Computed values

## C on O's site near the interface of amorphous HfO2 on amorphous In2O3, 6.4 Å into the amorphous In2O3 from interface 1
DFT-r2SCAN results
remark: one site in one model; shallow levels aren't counted; includes a wider rearrangement of the stack; a lower state of another sort isn't counted
most stable charge state over the full E_F range of the a-In2O3 bandgap: 6 e